Calculated properties

r²SCAN run on As4Hg2SiSn in Fmm2, No. 42 finished: density of electronic states g(E) within roughly 0.4 eV on either side of the Fermi level = 0.129 states/eV per atom
HSE run on alpha-ZrSi in Pnma finished: calculated E_gap = 0.00 eV; vs expt.: band gap = 0 eV (B27, metallic, no gap)
MGGAC run on GeRh4TiZn2 in P4/mmm, No. 123, under biaxial strain of -2% in the (001) plane finished: density of electronic states g(E) within roughly 0.2 eV on either side of the Fermi level = 0.228 states/eV per atom
r²SCAN run on Mg3N4W in C2/m, No. 12 finished: m_e* = 1.26 m_0